Simulation summary

[r2SCAN+rVV10] Ga8Te7Se5(100) slab (space group P1, #1) (remark: may be polar): surface energy = 0.52 J/m2
[DFT (r2SCAN)] Ba2Sc2O5(100) slab (space group Pbam, #55): surface energy = 0.94 J/m2
[DFT (r2SCAN)] Ba2CdAs2(10-1) slab (space group Pm, #6) (remark: perhaps lowered by a distortion): surface energy = 0.63 J/m2
[DFT (r2SCAN)] Cu8Al2Si(112) slab (space group C2/m, #12): surface energy = 1.34 J/m2
[DFT (r2SCAN)] Y2Mn3Fe(01-15) slab (space group R-3m, #166): surface energy = 1.41 J/m2
[r2SCAN+rVV10] PoTe(210) slab (space group P2, #3): surface energy = 0.31 J/m2
[r2SCAN+rVV10] HfIrAs(210) slab (space group Pnma, #62): surface energy = 1.48 J/m2
[DFT (r2SCAN)] Si2(CN2)N2(110) slab (space group Aea2, #41) (remark: perhaps lowered by a distortion): surface energy = 1.47 J/m2
[DFT (r2SCAN)] Zn2TeS(110) slab (space group Pna2_1, #33): surface energy = 0.33 J/m2
[DFT (r2SCAN)] In7GaSe8(01-15) slab (space group R3m, #160) (remark: may be polar): surface energy = 0.36 J/m2
[DFT (r2SCAN)] Sc2Al4WO12 (space group R-3), (0001) surface: surface energy = 1.53 J/m2
[r2SCAN+U] NiAlBO4(011) slab (space group Pnma, #62): surface energy = 1.58 J/m2